Calculated properties

According to r²SCAN+rVV10, a gain peak (mostly the Si-H stretch of SiH bonded to three Ru) in the infrared difference spectrum (after less before, reacting groups only, field normal to the surface, 20 cm-1 line width) of the step SiH3* → SiH2* + H* (earlier: SiH4 dissociates at its bond to H) on Ru(0001) (clean) (in-plane cell area of 1.0 nm²) (remark: not checked against measurements; other bonds also changed, which the equation doesn't show; the product may have lower forms) has an increase in infrared intensity per cell (equivalent single line of the same height) of 40 km/mol. At the r²SCAN+rVV10 level, a gain peak (mostly the O-H stretch of weakly hydrogen-bonded OH bonded to Si) in the infrared difference spectrum (after less before, reacting groups only, field normal to the surface, 20 cm-1 line width) of the step Y-O-H* + HfCl4 → Y-O-HfCl3* + HCl (earlier: YCp3 binds at O-H and loses Cp as CpH, then H2O replaces the grafted group's Cp with OH, releasing CpH (twice)) on (101) surface of α-cristobalite SiO₂ with 4.9 Q³ silanols/nm² (in-plane cell area of 1.6 nm²) (remark: not checked against measurements; one OH had gained or lost an atom beforehand, which the equation doesn't show; noisy force constants; the product may have lower forms) shows an increase in infrared intensity per cell (equivalent single line of the same height) of 110 km/mol. At the r²SCAN+rVV10 level, a gain peak (mostly the As-H stretch of AsH2 bonded to Ge; the lower in wavenumber of 2 such) in the infrared difference spectrum (after less before, reacting groups only, field normal to the surface, 20 cm-1 line width) of the step AsH3(g) → AsH2* + H* (at neighbouring atoms of two dimers in one row (bare Ge and bare Ge)) on bare Si(001)-2×1 (in-plane cell area of 2.4 nm²) (remark: not checked against measurements; the product may have lower forms) shows an increase in infrared intensity per cell (equivalent single line of the same height) of 1.1 km/mol. According to r²SCAN+rVV10, a gain peak (mostly the antisymmetric N-C stretch of CH3 bonded to N) in the infrared difference spectrum (after less before, reacting groups only, field normal to the surface, 20 cm-1 line width) of the step N-H* + Hf(NMe2)4 → N-Hf(NMe2)3* + HNMe2 on amorphous Si3N4 with 4.3 NH2 and 4.3 NH per nm² (1.2 nm² cell) (remark: not checked against measurements; one small patch, and a learned potential made the glass; the product may have lower forms) has an increase in infrared intensity per cell (equivalent single line of the same height) of 9.2 km/mol. At the r²SCAN+rVV10 level, a gain peak (mostly the antisymmetric C-H stretch of CH3 bonded to Al) in the infrared difference spectrum (after less before, reacting groups only, field normal to the surface, 20 cm-1 line width) of the step O-SiMe3* + AlMe3 → O-AlMe2* + SiMe4 (earlier: SiMe3(NMe2) binds at O-H and loses NMe2 as HNMe2) on hydroxyl-covered (0001) face of alpha-Al₂O₃ with 15.3 bridged OH groups/nm² (in-plane cell area of 1.4 nm²) (remark: not checked against measurements; the product may have lower forms) shows an increase in infrared intensity per cell (equivalent single line of the same height) of 26 km/mol.